formula & symmetry & case & functional & result \\
\hline
IrCo$_3$Ni$_2$ & P3m1, trigonal & (11-20) face, 7.7 Å film & PET-OMat-S (machine-learned potential) & γ$_{surf}$ 2.4 J m⁻² \\
FeAlGe & I4mm, tetragonal & As substitutional on Ge, 1 in 9 & r2SCAN & cell parameter a 3.169 Å; length of lattice vector c 7.818 Å; avg. dopant–NN distance (10 neighbors) 2.598 Å; per-atom volume change ΔV/V$_0$ 0.807 % \\
Rb$_3$FeO$_3$ & C2/m, monoclinic & N substitutional on O (5-fold site), 1 in 12 & HSE06 & cell parameter a 7.393 Å; lattice constant b 11.62 Å; length of lattice vector c 6.858 Å; avg. dopant–NN distance (2 neighbors) 1.892 Å; per-atom volume change ΔV/V$_0$ 0.110 % \\
IrNiCu$_2$Al$_4$ & Cmm2, orthorhombic & neutral Ni monovacancy, 32-atom cell, from the pure elements & r²SCAN+rVV10 & ΔE$_f$ 1.9 eV \\